isolated slab with 8 metal-atom layers built from bulk ferroelectric Pca21 ZrO2 in the (001) orientation, polar axis: c, adsorbates: none, face labels: as-cut polarization | r²SCAN+rVV10 (remark: not checked against measurements; the film left that phase as it relaxed, and what it became depends on the search) | vacuum level difference between the polar faces (positive minus negative): 0.00 eV